Simulation summary

the reaction N(CH3)2* + N2H4* → HN(CH3)2* + NH2NH* on Mo(110) | harmonic transition-state theory on optB88-vdW//rev-vdW-DF2 (remark: the same calculation in rev-vdW-DF2 missed its lab check on barriers) | log10 of the forward rate constant in s⁻¹ (200 °C, per site at unit coverages): 7.8 | log10 of the forward rate constant in s⁻¹ (300 °C, per site at unit coverages): 8.6 | log10 of the forward rate constant in s⁻¹ (400 °C, per site at unit coverages): 9.2 | log10 of the backward rate constant in s⁻¹ (300 °C, per site at unit coverages): 4.4
CH$_{2}$CHCHCH$_{2}$* dissociation to CH$_{2}$CHCCH$_{2}$* + H* at the (111) surface of rhodium | harmonic transition-state theory on rev-vdW-DF2 (remark: this method missed its lab check on barriers) | log10 of the forward rate constant in s⁻¹ (200 °C): 9.8 | log10 of the forward rate constant in s⁻¹ (300 °C): 10.3 | log10 of the forward rate constant in s⁻¹ (400 °C): 10.7 | log10 of the backward rate constant in s⁻¹ (300 °C, per site at unit coverages): 8.9 | log10 of the reaction probability per collision from the gas (300 °C): 0.0
HCHO* dissociation to CH$_{2}$* + O* at the (10$\bar{1}$1) surface of ruthenium | harmonic transition-state theory on RPBE//rev-vdW-DF2 | log10 of the forward rate constant in s⁻¹ (200 °C): 6.4 | log10 of the forward rate constant in s⁻¹ (300 °C): 7.6 | log10 of the forward rate constant in s⁻¹ (400 °C): 8.5 | log10 of the backward rate constant in s⁻¹ (300 °C, per site at unit coverages): -1.4 | log10 of the reaction probability per collision from the gas (300 °C): -1.0
reaction Ti(CH3CH(CH3)O)N* → Ti(CH3CH(CH3)O)* + N* on N/Ti-terminated TiN(100) | harmonic transition-state theory on RPBE//rev-vdW-DF2 | log10 of the forward rate constant in s⁻¹ (200 °C): -19.4 | log10 of the forward rate constant in s⁻¹ (300 °C): -13.6 | log10 of the forward rate constant in s⁻¹ (400 °C): -9.5 | log10 of the backward rate constant in s⁻¹ (300 °C, per site at unit coverages): 12.9
HCOO* dissociation to CO$_{2}$* + H* at the (111) surface of iridium | harmonic transition-state theory on r2SCAN+rVV10//rev-vdW-DF2 (remark: the same calculation in rev-vdW-DF2 missed its lab check on barriers) | log10 of the forward rate constant in s⁻¹ (200 °C): 3.4 | log10 of the forward rate constant in s⁻¹ (300 °C): 5.1 | log10 of the forward rate constant in s⁻¹ (400 °C): 6.3 | log10 of the backward rate constant in s⁻¹ (300 °C, per site at unit coverages): 3.9
reaction Ti(CH3)Cp2* → Ti(CH3)(Cp)* + (Cp)* on Al-terminated Al3Ti(110) | harmonic transition-state theory on rev-vdW-DF2 (remark: this method missed its lab check on barriers; DFT didn't follow the whole path) | log10 of the forward rate constant in s⁻¹ (200 °C): 0.9 | log10 of the forward rate constant in s⁻¹ (300 °C): 3.2 | log10 of the forward rate constant in s⁻¹ (400 °C): 4.8 | log10 of the backward rate constant in s⁻¹ (300 °C, per site at unit coverages): 0.4
reaction Mo(OH)* + H* → Mo* + H2O* on Mo/N-terminated β-Mo2N(001) | harmonic transition-state theory on r2SCAN+rVV10//rev-vdW-DF2 (remark: the same calculation in rev-vdW-DF2 missed its lab check on barriers; the saddle is only one stage's, and another may be higher; a much lower path may exist; DFT didn't follow the whole path) | log10 of the forward rate constant in s⁻¹ (200 °C, per site at unit coverages): -10.3 | log10 of the forward rate constant in s⁻¹ (300 °C, per site at unit coverages): -6.4 | log10 of the forward rate constant in s⁻¹ (400 °C, per site at unit coverages): -3.7 | log10 of the backward rate constant in s⁻¹ (300 °C, per site at unit coverages): 8.2
the reaction AlBr* → Al* + Br* on Al-terminated Al3Ta(110) | harmonic transition-state theory on RPBE//rev-vdW-DF2 (remark: the surface itself rearranges; the saddle is mainly another motion than the bond's breaking) | log10 of the forward rate constant in s⁻¹ (200 °C): 12.7 | log10 of the forward rate constant in s⁻¹ (300 °C): 12.7 | log10 of the forward rate constant in s⁻¹ (400 °C): 12.7